DFT results

At the HSE06 level, V_O near the Al2O3/In0.5Ga0.5As(001) interface (As-terminated In0.5Ga0.5As) (1.8 Å into the amorphous Al2O3 from interface 1, the upper As-terminated (001) face of In0.5Ga0.5As against Al2O3) (remark: one site in one model; one charge is only metastable; the glass itself may hold the carrier; this method missed its lab check) shows an E_t − E_v (0/-1), In0.5Ga0.5As of 1.23 eV, an E_t − E_v (0/-2), In0.5Ga0.5As of 1.06 eV and an E_t − E_v (-1/-2), In0.5Ga0.5As of 0.90 eV.